Simulation summary

ωB97X-D3(BJ) run on gaseous Te(NHMe)(NEtMe)⁺, doublet, cation of: (ethylmethylamido)(methylamido)tellurium (remark: the ion is at best metastable) finished: Hirshfeld partial charge on tellurium = 0.56 e, Hirshfeld charge on the methylamide ligand = 0.08 e, NMeEt ligand charge (Hirshfeld) = 0.36 e, spin population (Hirshfeld) of the tellurium atom = 0.41, Hirshfeld-partitioned spin population on N(H)CH3 = 0.03, spin population on the NMeEt fragment from Hirshfeld analysis = 0.56